DFT (LDA) gives orthorhombic LaO$_2$ScSe$_2$ (space group Aea2) (remark: doubtful: it includes the strain energy of another functional's geometry) an energy of mixing ΔE$_{mix}$ (reference states: ScSeO and LaSeO, both in space group Cmce) of 68.72 meV atom⁻¹.